Simulation summary

a Ga dangling bond (backed by three N) with added SH near the interface of Al2SiO5 on GaN(0001) (0.8 Å into the GaN from interface 1, the Ga face, (0001), of GaN against Al2SiO5) was studied in r2SCAN (remark: one site in one model; the site was built around H, so may be tight; a lower structure may be missing; a nearby site is lower; a lower state of another sort isn't counted; its depth differs with its charge; not checked against measurements), where its SH binding energy (positive = bound) vs. the free radical, charge state +1 before and after equals -0.89 eV.